Calculated properties

Formula	Space group	Case	Theory	Result
tetragonal GaNaGeO4	I-4	-	r²SCAN	shortest Ge–O distance 1.75 Å; shortest Ga–O distance 1.83 Å; shortest Na–O distance 2.37 Å
orthorhombic NpNa2RbO5	Immm	-	r²SCAN	energy spacing of the two uppermost valence bands 0.17 eV
La2Ir3PdGa4	P-4m2	-	r²SCAN	N(EF) 0.57 per eV per atom
tetragonal Ni2EuSb2	I4/mmm	151Eu Mössbauer spectrum	r²SCAN	Eu isomer shift δ (vs. EuF3) -10.9 mm/s; Eu Mössbauer quadrupole coupling constant e²qQ -3.06 mm/s; Eu-site Vzz -2.44 ×10²¹ V/m²; europium electric field gradient (EFG) asymmetry parameter 0.00
orthorhombic Pa2CdO6	Immm	-	r²SCAN	per-atom electron population of the occupied O(2p) states 4.7; centroid of the occupied O 2p PDOS (E_VBM = 0) -2.18 eV
tetragonal CuPd6Mn	P4/mmm	-	r²SCAN	shortest Pd–Cu distance 2.72 Å; shortest Pd–Pd bond length 2.72 Å; shortest Mn–Pd distance 2.74 Å
ScHfZr4Ge4	P4/m	-	r²SCAN	shortest Ge–Ge bond length 2.66 Å; shortest Zr–Ge distance 2.77 Å; shortest Sc–Ge distance 2.80 Å; shortest Hf–Ge distance 2.82 Å
hexagonal Al12Rh4Eu3	P63/mmc	-	r²SCAN	K0 113 GPa